[PET-OMat-S (machine-learned potential)] Ru2Si (Pnma, #62), substitutional nickel impurity at the silicon site, 1 in 8: ΔE_sub = 2.0 eV
[r²SCAN] K2NaRhF6(110) slab (Fm-3m, #225), 5.9 Å film: surface energy γ = 0.5 J/m2
[LDA] U3Fe2Si7 (P2/m): N(E) within ~0.4 eV of E_F = 1.574 states/eV per atom, spin polarisation in the vicinity of the Fermi level = 37.83 %, largest local magnetic moment (spin contribution) = 1.368 μ_B
[r²SCAN] GdMnSi (P4/nmm, #129), substitutional arsenic impurity at the silicon site, 1 in 8: N(E) within ~0.4 eV of E_F = 0.700 states/eV per atom, spin polarisation in the vicinity of the Fermi level = -32.87 %, net magnetic moment of the simulation cell (spin only) = 91.36 μ_B, largest local magnetic moment (spin contribution) = 7.372 μ_B
[r²SCAN] CsRb2CrF6 (Fm-3m): E_form = -3.1 eV atom⁻¹
[HSE06] KLaFe2O6 (P4/mmm, #123), neutral potassium-on-lanthanum antisite, 40-atom cell (remark: doubtful): net magnetic moment of the simulation cell (spin only) = 30 μ_B
[SevenNet-0 (machine-learned potential)] HfTaNb2C4 (R3m, #160), substitutional phosphorus impurity at the carbon site (next to 3 Hf and 3 Nb), 1 in 16: ΔE_sub = 0.5 eV
[AM05] Rb2PdH2 (I4/mmm, #139): computed energy gap = 1.1 eV
[PBEsol] ZrAgAl (P31m), neutral Ag interstitial, 27-atom cell: N(E) within ~0.4 eV of E_F = 0.586 states/eV per atom
[BLYP+D3] antifluorite Mg2Ge: computed largest energy gap near the Fermi level = 0.611 eV, computed highest occupied to lowest unoccupied eigenvalue gap = 0.611 eV; vs measured: band gap = 0.54 eV (antifluorite, 298 K, indirect)
[r²SCAN] CsTlZn2Sb2(11-20) slab (P-3m1, #164), 4.5 Å film: computed smallest valence-to-conduction band gap at the same k-point = 1.284 eV
[MACE-MPA-0 (machine-learned potential)] In2GaAs2Sb (Pmm2), neutral As vacancy (site 3 of 4), 24-atom cell, from the pure elements: energy of formation = 2.1 eV
[HSE06] ZrGeO4 (I41/a), Ni substituting for Zr, 1 in 4: ΔE_sub = 12.1 eV
[r²SCAN] Bi2AsSe (R-3m), neutral Bi vacancy, 28-atom cell: average outward relaxation of the first-neighbor shell around the defect = 0.011 Å, displacement d_max of the most displaced host atom = 0.192 Å
[HSE06] CoPt4Ni (P4/mmm, #123): net spin moment = 0.7 Bohr magnetons per atom
[HSE06] Ag2InBSe4 (I-4, #82), substitutional thallium impurity at the indium site, 1 in 4: lattice parameter a = 5.941 Å, unit cell dimension c = 10.73 Å, mean dopant–neighbour distance over the 4 closest atoms = 2.675 Å, lattice volume change on a per-atom basis = 0.534 %
[HSE12] CaPd2In7 (I4/mmm), (100) surface, 6.9 Å film (remark: doubtful: it includes the strain energy of another functional's geometry): surface energy γ = 0.8 J/m2
[r²SCAN] FrNaH2 (P4/nmm, #129): average electron effective mass = 0.43 m_0
[PBEsol] Hf3Ge2 (P4/mbm), Pt substituting for Ge, 1 in 12: N(E) within ~0.4 eV of E_F = 0.698 states/eV per atom
[HSE06] RbCo3O6(010) slab (C2/m, #12), 16.8 Å film: N(E) within ~0.2 eV of E_F = 0.100 states/eV per atom, spin polarisation in the vicinity of the Fermi level = -100 %, largest local magnetic moment (spin contribution) = 2.225 μ_B
[HSE06] Sc2Co3Al(10-10) slab (P6_3/mmc, #194), 8.7 Å film (remark: doubtful: it includes the strain energy of another functional's geometry): surface energy γ = 0.5 J/m2
[OFR2] TiCoNiZn (F-43m) (remark: doubtful: it includes the strain energy of another functional's geometry): E_form = -0.4 eV atom⁻¹
[mBEEF] RaF2 (Fm-3m), (110) surface, 9.0 Å film: ionisation energy = 6.8 eV
[BEEF-vdW] RuIr (I4_1/amd, #141), substitutional platinum impurity at the iridium site, 1 in 16: N(E) within ~0.4 eV of E_F = 1.046 states/eV per atom
[HISS] Pd5Se4 (P2_1/c, #14): N(E) within ~0.4 eV of E_F = 0.317 states/eV per atom
[r²SCAN] Ga3Al4P6As (R3m, #160), neutral copper interstitial, 56-atom cell: displacement d_max of the most displaced host atom = 0.069 Å
[r²SCAN] ordered Ca2Sn0.5Ge0.5Te3 (C2/m, #12): m_h* (harmonic average over directions) = 0.307 m_0, polycrystalline shear modulus in the Voigt-Reuss-Hill approximation = 26.49 GPa, Hill-averaged Young's modulus = 65.67 GPa, Poisson's ratio ν_H in the Hill approximation = 0.239, longitudinal wave velocity of the polycrystalline aggregate = 3.986 km s⁻¹, speed of sound (shear waves, polycrystal) = 2.333 km s⁻¹
[TM] LaZrAs (P4/nmm, #129), neutral lanthanum-on-zirconium antisite, 24-atom cell: N(E) within ~0.4 eV of E_F = 0.922 states/eV per atom
[HSEsol] TiMo2 (Fd-3m, #227), substitutional manganese impurity at the molybdenum site, 1 in 16: N(E) within ~0.4 eV of E_F = 0.429 states/eV per atom
[r²SCAN] Sc4IrCo2 (R-3m, #166): computed energy gap = 0.0 eV
[PBEsol] Cu2HfTe3 (C2/m): E_form = -0.5 eV atom⁻¹
[r²SCAN] Ca3CdO2S2 (Pmm2): average electron effective mass = 0.31 m_0